Computed values

PBE predicts that a P-for-S substitution in zinc-blende cadmium sulphide (1 in 16) has a lattice constant a of 5.933 Å, a mean distance from the doped site to its 4 nearest neighbours of 2.520 Å and a change in volume per atom of 0.053 %.
rev-vdW-DF2 predicts that P substituting for Te in 2H-WTe2 (P63/mmc) (1 in 16) has a lattice constant a of 3.523 Å, a lattice constant c of 13.93 Å, a mean distance from the doped site to its 3 nearest neighbours of 2.421 Å and a change in volume per atom of -1.931 %.
In the lab, NaCl (Fm-3m) shows a band gap of 9.0 eV (approximate value). PBE0 gives halite (table salt) a calculated widest gap near the Fermi level of 7.318 eV and a calculated gap between filled and empty levels of 7.318 eV.
PET-MAD-S 1.6 (machine-learned potential) gives RuRh (001) (C2/m, No. 12) (13.8 Å film) a surface energy of 2.69 J/m2.
LDA predicts that lithium indium oxide (112̄0) (R3̄m, No. 166) (6.4 Å film) has an electron affinity of 4.39 eV.
PBE+D3(BJ)+SOC gives zinc-blende magnesium selenide (110) (6.3 Å film) an ionization potential of 5.90 eV.
MACE-MPA-0 (machine-learned potential) predicts that CoRu₂Ni₂Si₁₀ (Imm2, No. 44) has a bulk modulus of 169 GPa.
PET-OMat-S (machine-learned potential) predicts that the (11-20) surface of Cd5S3SeTe (R3m) (4.2 Å film) has a surface energy of 0.20 J/m2.
LDA predicts that PTO (Pm, No. 6) has a calculated widest gap near the Fermi level of 1.854 eV and a calculated gap between filled and empty levels of 1.854 eV.
Measurements on ZrTe (P63/mmc) find a = 3.953, c = 6.647 Å (NiAs type). PBEsol gives NiAs-type zirconium monotelluride a lattice constant a of 3.691 Å, a lattice constant c of 7.864 Å, a density of 7.835 g/cm³, a mean distance to the nearest neighbour of 2.899 Å and a shortest distance between two atoms of 2.899 Å.
WC predicts that NaTl-type LiCd (Fd3̄m, No. 227) has a density of states within about 0.2 eV of the Fermi level of 0.341 states/eV per atom and a mean Fermi velocity of 10.03 10⁵ m/s.
vdW-DF-C09 gives LiBeAs (001) (P4/nmm, No. 129) (6.1 Å film) an electron affinity of 1.74 eV.